- amorphous phase of InGaZnO4 (270 K/ps quench), O atom (bonded to 2 In and 1 Ga; to 2 In, 1 Ga and 1 Zn without the defect; 3.29 Å from the defect) at an O vacancy (charge 0; the missing O was bonded to 1 In, 1 Ga and 1 Zn; nearest metals Zn at 1.3 Å, Ga at 2.0 Å, In at 2.4 Å, Ga at 3.2 Å and Ga at 3.5 Å): LAK on r2SCAN geometries (remark: such values missed their lab check; a learned potential made the glass) C_Q(¹⁷O) -3.32 MHz
- a-SiO2 (4.1 OH/nm²), band of the C-H stretch of CH3 bonded to N (2 modes per cell) at the reacting site before the step O-H* + O-SiMe2(NMe2)* → (O)2SiMe2* + HNMe2 (earlier: SiMe2(NMe2)2 binds at O-H and loses NMe2 as HNMe2), computational cell 1.5 nm² in area: DFT (PBEsol) (remark: not checked against measurements; one small patch, and a learned potential made the glass; rough, from few k-points) infrared intensity per cell, sum of the two in-plane polarizations 34 km/mol